| formula | space group | functional | modulus of elasticity in shear [GPa] | E [GPa] | experiment |
|---|---|---|---|---|---|
| 4H-SiC | P63mc | r2SCAN | 202 | 468 | Young's modulus = 434 GPa (4-layer polytype, ceramic, mixed 4H/6H, powder with 0.98 wt% O, 3.12 g/cm3); SiC (α, P63mc): shear modulus = 165 GPa |
| FeRh5Al6 | P-3m1 | r2SCAN | 125 | 312 | - |
| MgSc2S4 thiospinel | - | r2SCAN | 29 | 78 | - |
| ordered Mg0.5Hg0.5F2 | C2/c | r2SCAN+rVV10 | 29 | 79 | - |